HSE06 run on kesterite Cu2ZnGeS4 [I-4], In substituting for Cu (site 1 of 2), 1 in 8 (remark: doubtful: it includes the strain energy of another functional's geometry) finished: substitution energy = 2.87 eV
HSEsol+SOC run on AlF6NaTl2 [Fm-3m, #225] finished: electron effective mass = 0.50 electron masses
LDA run on Ga2SeS, neutral S-on-Ga antisite (next to 1 Ga, 2 S and 1 Se) in a sheet, 32-atom cell (remark: doubtful) finished: electron affinity = 5.56 eV
PBEsol+D3 run on BS2 [P2_1/c, #14], zinc at the boron position (site 2 of 2), substitution level 1/8 (remark: doubtful: it includes the strain energy of another functional's geometry) finished: substitution energy = 1.26 eV